First-principles data

We ran HSE06 on the (0001) surface of KLuS2 (R-3m) (ending in half a plane of K over S, from the bulk band edges) (remark: The ionisation energy lies outside the usual range, so it may be wrong) and found that its EA is -1.14 eV.
When an oxygen–carbon defect pair (O<sub>C</sub>–C<sub>Si</sub>) in 4H-silicon carbide is calculated with HSE06 (remark: shallow levels aren't counted), the highest charge state in which the defect is stable is 2 e and the lowest charge at which the defect is stable is 0 e.
When a (001)-oriented surface of triclinic Rb<sub>2</sub>AgAsS<sub>4</sub> (P-1, No. 2) (Ag-terminated, with 2 S beneath) is calculated with r²SCAN+rVV10, the mean in-plane tensile surface stress is 0.4 N/m.
We ran r²SCAN on a (0001)-oriented surface of hexagonal ZrPtAl (P-62m, No. 189) (Pt<sub>2</sub>Al<sub>3</sub>-terminated, with Zr<sub>3</sub>Pt beneath) and found that its E<sub>vac</sub> − E<sub>F</sub> is 4.76 eV.